Simulation summary

| compound | symmetry | case | theory | remark | result | experimental value |
|---|---|---|---|---|---|---|
| orthorhombic SnGePCl | Pmn21, No. 31 | 2D form, 1L nanosheet | HSE06@PBE | - | ionization potential 5.8 eV | - |
| YAg2 | I4/mmm | (100) surface, 3.6 Å film | LDA | - | work function 3.7 eV | - |
| MgCo6Si4Ge2 | P3m1 | - | LDA | doubtful: it includes the strain energy of another functional's geometry | energy of mixing from MgCo6Ge6 and MgCo6Si6 in the P6/mmm structure 1.318 meV/atom | - |
| rhombohedral BiSbSe2Te | R3m, No. 160 | neutral Sb_{Te}, 35-atom simulation cell, with respect to the elemental phases | LDA | doubtful: it includes the strain energy of another functional's geometry | formation energy 1.1 eV | - |
| monoclinic W3GeSi5 | Cm, No. 8 | Ga_{Si} (site 1 of 5), 1-in-15 replacement | GGA-PBEsol | - | density of states within about 0.4 eV of the Fermi level 0.183 states/eV per atom | - |
| LiCl | Immm | neutral Cl vacancy, under +1.6% of biaxial strain in the (110) plane, 32-atom cell, Cl-rich | TPSS | doubtful: it includes the strain energy of another functional's geometry | formation energy 4.6 eV | - |
| cubic CoAl3 | Pm-3m, No. 221 | - | GGA-PBE | doubtful: it includes the strain energy of another functional's geometry | formation energy -0.2 eV per atom | CoAl3 (phase not stated): formation enthalpy -36.4 kcal/mol, or -0.395 eV/atom (298 K) |
| tetragonal ordered Ge0.5Si0.5O2 | P-421m, No. 113 | neutral Va_{O} (next to 1 Ge and 2 Si), 24-site supercell | GGA-PBEsol | - | mean outward shift of the defect site's first shell of neighbours -0.047 Å; largest shift of a host atom 0.449 Å | - |
| orthorhombic YScAl2N4 | Pmmm, No. 47 | - | r²SCAN | - | volume 11 Å³ per atom | - |
| trigonal ordered Sn0.25Ge0.375Si0.375 | P3m1, No. 156 | As_{Si} (next to 1 Ge and 3 Si), 8.33% As-doped | LDA | doubtful | net spin moment of the cell 0.289 μB; largest spin moment on one atom 0.044 μB | - |
| YLuNb2O8 | P1 | - | HSE06@PBE | - | calculated band gap 4.9 eV | - |
| rhombohedral ordered InSe0.5S0.5 | R3m, No. 160 | 2D form, 3 monolayers | PBE+D3(BJ) | - | mean distance to the nearest neighbour 2.593 Å; height between the outermost atoms 21.62 Å; mean spacing of the layers 8.173 Å | - |